First-principles data

Compound & System & Theory & Remark & Result \\
\hline
reaction Ru(Me-amd)2(CO)2* → Ru(Me-amd)(CO)2* + Me-amd* on Ru(0001) precovered with 5.0 H per nm² & 1.59 nm² cell, Me-amd: N,N'-dimethylacetamidinate & optB88-vdW//rev-vdW-DF2 & the same calculation in rev-vdW-DF2 missed its lab check on clean surfaces' barriers; the search may have missed a lower arrangement of the layer; DFT didn't follow the whole path & forward activation barrier from the adsorbed reactant 0.19 eV; apparent activation barrier, referenced to the gas-phase reactant -3.30 eV \\
the reaction BOH* → OH* + B* on Mo(111) & - & RPBE//rev-vdW-DF2 & - & forward activation barrier from the adsorbed reactant 0.75 eV \\